Calculated properties

Crystal & Space group & Theory & Result \\
\hline
Cs$_2$RbHgF$_6$ & Fm$\bar{3}$m & r²SCAN & DOS at the Fermi level (SOC included) 0.65 per eV per atom \\
CaNi$_6$Ga$_4$ & P$\bar{6}$m2 & r²SCAN & E$_f$ -0.36 eV per atom \\